Simulation summary

| crystal | symmetry | case | theory | remark | result |
|---|---|---|---|---|---|
| reaction Al(CH3CH(CH2)CH3)2(CH3)* → Al(CH3CH(CH2)CH3)2* + CH3* on Al-terminated Al3Ti(110) | - | - | optB88-vdW//rev-vdW-DF2 | this method puts whole depositions too far uphill | reaction energy at infinite separation of the adsorbed species -0.27 eV |
| alpha-Al2O3 | #167 | silver substituting for aluminum, in its lowest form at each charge | DD-r²SCAN | not checked against measurements | relaxation volume for q = -2, EF at the VBM 14.9 Å^3; relaxation volume for q = -2, EF at the CBM -1.2 Å^3; gradient of formation energy against tensile biaxial strain, (001) plane, charge -2, p-type limit (EF at VBM) -649 meV/%; strain sensitivity of the charged-state formation energy at the VBM, q = -2, uniaxial tensile stress along [100], signed per unit tensile strain -229 meV/% |
| solid In2(C6H14NO)2(Me)4 (C6H14NO has SMILES CNCC(C)(C)C[O-]) | - | molecular crystal, space group P21/c, 2 formula units per primitive cell, hypothetical packing copied from the Al analogue | rev-vdW-DF2 | - | dens. 1.554 g/cm^3; lattice parameter along the unique axis 12.349 angstrom |
| a-InGaZnO (In:Ga:Zn = 4:1:1) | - | Zn atom (bonded to 4 O at 1.89 to 2.13 Å), defect-free, quenched sample 3 | HSE06 on r²SCAN geometries | such values missed their lab check; a learned potential made the glass | ⁶⁷Zn quadrupole coupling C_Q (eQV_zz/h) 23.2 MHz |
| alpha-AlF3 (01-12), 5-fold coordinated site | - | ligand transfer F* + Al(CH3)3 → CH3* + AlF(CH3)2, which hands CH3 to a top Al atom (originally bonded to 5 F), 1.92 nm² cell | r²SCAN+rVV10 | not checked against measurements | initial-state adsorption energy E_ads (negative values indicate binding) -1.95 eV; ΔE (separated reactants → separated products) 0.71 eV |
| hydroxylated monoclinic HfO2(-111) slab carrying 2.3 bridging and 2.3 terminal OH groups per square nanometer | - | band of the bend of OH bonded to two Hf (the 3rd highest in wavenumber of 4 such; one mode per cell) at the reacting site after the step O-H* + Hf(OMe)4 → O-Hf(OMe)3* + MeOH, 1.3 nm² cell | r²SCAN+rVV10 | not checked against measurements; the product may have lower forms | surface-normal component of the infrared intensity per cell 18 km/mol |
| loss of Cl⁻ from LaCl3(OH2) on gas-phase electron attachment to leave neutral LaCl2(OH2) | - | - | r²SCAN-D4//ωB97X-D3(BJ) | not checked against measurements | reaction threshold energy from thermochemistry at 0 K 1.88 eV |
| dissociative attachment of a free electron to ZrOCl2 (gas phase, products ZrCl2⁻ and O) | - | - | ωB97M-V//ωB97X-D3(BJ) | not checked against measurements | reaction threshold energy from thermochemistry at 0 K 5.99 eV |
| Ti_Al at the (211) twin boundary in θ-CuAl2 | - | one solute atom per 0.74 nm² | DFT-r2SCAN | not checked against measurements | change in ideal work of separation per segregant atom, Rice-Wang thermodynamic model, segregant at its most favourable site on either fracture surface (negative if embrittling) 0.55 eV; change in work of separation per unit area (solute at its most stable site on either fracture surface) 0.12 J/m²; FS segregation energy of the solute from a substitutional site in bulk CuAl2, minimum-energy site on either fracture surface (negative = bound) -0.02 eV |
| NiSi2 | - | (335) facet, fluorite structure, unreconstructed, terrace ending in a whole Si-Ni-Si layer, vicinal to (111), lowest-energy edge termination in PBEsol at midway chemical potentials, whose least coordinated atom is Si with 5 neighbours, stoichiometric | DFT-PBEsol | not checked against measurements | work function 4.82 eV |
| surface reaction CH2NH2_ads → CH2_ads + NH2_ads over Rh(111) | - | - | rev-vdW-DF2 | not checked against measurements | reaction energy at infinite separation of the adsorbed species 0.06 eV |
| perovskite modification of CaHfO3 | - | (111) film at 0% biaxial strain, space group P21/c | HSE06 on r²SCAN+rVV10 geometries | not checked against measurements | calculated E_gap 6.08 eV |
| solid Sn(C8H21N2Si2)2 (C8H21N2Si2 has SMILES CC(=N[Si](C)(C)C)[N-][Si](C)(C)C) | - | molecular crystal, space group Pbcn, 4 formula units per primitive cell | rev-vdW-DF2 | - | average Sn-N bond distance 2.342 angstrom; shortest intermolecular H···H distance 2.21 angstrom; shortest intermolecular C···H distance 2.92 angstrom; shortest intermolecular C···C distance 3.75 angstrom; shortest intermolecular Sn···C distance 4.19 angstrom |
| gas-phase dissociative electron attachment e⁻ + Hf(CH2tBu)Cl3 → Hf(CH2tBu)Cl2 + Cl⁻ | - | - | r²SCAN-D4//ωB97X-D3(BJ) | not checked against measurements | reaction threshold energy from thermochemistry at 0 K 1.82 eV |
| the aqueous cleavage of the B-O bond of [B(OH)2F-OSiH3]⁻ (a cluster model of borosilicate glass) by water | - | 3 further explicit waters, in pure water, dissociative path | DLPNO-CCSD(T)/CBS//B3LYP-D4 plus ωB97M-V/SMD solvation | this method missed its lab check | Gibbs free energy barrier at 25 °C (largest rise from the reactants or any preceding minimum) 67.9 kJ/mol; lg(k/s⁻¹) per bond from Eyring theory in pure H2O at 25 °C 0.9 |
| Co(CH2CHCH2)(CO)3 + SiH2Cl2 → CoH(CO)3 + SiHCl2CH2CHCH2 (gas-phase ligand exchange) | - | - | transition-state theory with Eckart tunneling on PBE0-D3(BJ)//ωB97X-D3(BJ) | not checked against measurements; part of the path wasn't followed, so the barrier may be higher | decadic logarithm of the reaction rate constant in cm³ per molecule per second at 100 °C in the high-pressure limit -29.3; decadic logarithm of the reaction rate constant in cm³ per molecule per second at 200 °C in the high-pressure limit -26.3; decadic logarithm of the reaction rate constant in cm³ per molecule per second at 300 °C in the high-pressure limit -24.3; decadic logarithm of the reaction rate constant in cm³ per molecule per second at 400 °C in the high-pressure limit -22.9 |
| COH on a C54 TiSi2(131) surface terminated by both Si and Ti atoms (indexed with a < b < c) | - | - | rev-vdW-DF2 | - | net atoms-in-molecules (AIM) charge of the adsorbate -1.44 e; adsorption-induced work function change at a coverage of one adsorbate per 1.11 nm² -0.16 eV; highest harmonic vibrational frequency of the adsorbate 3549 1/cm |
| reaction CoCl3(g) → CoCl2(g) + Cl(g) | - | - | CCSD(T)//ωB97X-D3(BJ) | not checked against measurements | bond dissociation energy D_0 1.82 eV |
| single Mo adatom on the Pt(111) surface | - | unreacted with the surface | DFT-PBEsol | the same calculation in r2SCAN+rVV10 missed its lab check | Eb = E_slab + E_atom − E_slab+atom 5.44 eV |
| β-Si3N4 | - | iron in an interstitial position, charge -2, spin 1, about Cs symmetry, nucleus: Fe with 4 Si at 2.29 to 2.42 Å and 3 N at 2.37 to 2.45 Å, part of the defect and with the most spin | DFT-HSE06 | - | spin density integrated over the atom's Voronoi cell 2.431 electrons; PAW-sphere s spin population of the atom 0.048 electrons; site-projected net spin of p character (PAW sphere) -0.008 electrons; d-projected spin magnetization within the atom's PAW sphere 2.310 electrons |
| hydroxylated α-cristobalite SiO2(101) (single silanols, 4.9 OH/nm²) | - | Ti atom (bonded to 4 Br, and to O of the surface) of intact adsorbed TiBr4, coverage 0.61 per nm² | HSE06 ΔSCF on r²SCAN+rVV10 geometries | its lab check passed, but had no case like this; its calibration, in a metal, may not carry over; less sure for a transition metal in a compound | Ti 2p3/2 BE (vs. E_vac of the adsorbate-free surface, one-point calibration to experiment) 463.52 eV |
| neutral Ge atom interacting with a neutral Cs atom in vacuum | - | lowest electronic state found | scalar-relativistic r²SCAN | - | E(next) − E(lowest) for the electron configurations found at R = 2.8 Å 0.94 eV |
| the reaction Ru(dmbd)* → Ru* + dmbd* on Ru(0001) | - | dmbd: 2,3-dimethylbutadiene | rev-vdW-DF2 | this method puts whole depositions too far uphill | reaction energy at infinite separation of the adsorbed species -0.15 eV |
| amorphous Al2O3 film on amorphous InGaZnO4 | - | O atom (bonded to 1 H at 0.97 Å, 1 Al at 1.94 Å and 1 Ga at 1.95 Å; bonded to the added H; 0.8 Å into the amorphous InGaZnO4 from the interface) at a Ga vacancy with added 2 H (charge +1; 2.0 Å into the amorphous InGaZnO4 from the interface) in a stack | r²SCAN ΔSCF on HSE06 geometries | atoms' shifts narrowly missed their lab check; one small model of the interface; includes a wider rearrangement of the stack; a lower structure may be missing | O 1s core-level shift (CLS) referenced to the same atom in the defect-free cell 1.68 eV |